ZrTl₃Y₃Te₈ (space group R3̄m) by DFT-PBEsol => shear modulus (Hill average) 20.25 GPa, Young's modulus (Hill average) 49.80 GPa, elastic constant C11 59.11 GPa, elastic constant C12 15.19 GPa, elastic constant C13 19.63 GPa, elastic constant C33 49.41 GPa
K3AlGa2Sb3H3 (space group Cm) by DFT (LDA) (remark: doubtful: it includes the strain energy of another functional's geometry) => energy of mixing from KAlSbH and KGaSbH in the R3m structure 1.511 meV/atom
ZnPt₂ScCa (space group I4̄m2) by HISS => theoretical band gap 0.0 eV
PtSn₂HfS₈ (space group C2/m), +3% (100) biaxial strain by DFT-r2SCAN => volume 24 Å³ per atom
Au4AgIn (space group C2/m), +1.6% uniaxial strain along [001], other dimensions held by DFT-HSE06 => density of states within about 0.2 eV of the Fermi level 0.271 states/eV per atom, energy relative to the unstrained cell 2.447 meV/atom, uniaxial stress, positive in tension 2.572 GPa
ZnIrLaCa (space group Amm2) by MS1 => theoretical band gap 0.0 eV
Zn₄SSeTe₂ (space group R3m) by DFT-PBEsol => mean electron effective mass 0.09 electron masses
HfTi₂ZrO₈ (space group Cmmm), using the ZrTi₂GeO₈ cell parameters by DFT-PBEsol => theoretical band gap 2.3 eV
GaO (space group Imm2) by DFT-r2SCAN => theoretical band gap 2.0 eV
Rh₂IrW (space group Cmcm) by DFT (LDA) (remark: doubtful: it includes the strain energy of another functional's geometry) => energy of mixing from WIr3 and WRh3 in the P63/mmc structure -7.040 meV/atom
ErNbAl4 (space group F-43m) by PBEsol+U => largest spin moment on one atom 3.000 μB
Al₂Ag₂SeS₃ (space group C2) by DFT-HSE06 => volume 22 Å³ per atom